DFT results

Si4GeC (Pm, #6) | PET-MAD-S 1.6 (machine-learned potential) (remark: doubtful: the cell and its end members may not have kept one structure) | ΔE_mix vs. Pm Si2C and Pm Si2Ge 20.63 meV atom⁻¹